Calculations on ordered Ta<sub>0.5</sub>Nb<sub>0.5</sub>O<sub>2</sub> (P2<sub>1</sub>/c) (+3% uniaxial deformation along [100]) with PBE yield a near-Fermi-level density of states (DOS, window half-width ≈ 0.4 eV) of 0.431 states/eV per atom.

Calculations on Re4STe7 (P3m1) with rev-vdW-DF2 yield a near-Fermi-level density of states (DOS, window half-width ≈ 0.4 eV) of 0.794 states/eV per atom, a spin polarization ratio near the Fermi energy of 13.92 % and a largest local spin magnetic moment μ<sub>spin</sub> of 0.603 Bohr magnetons.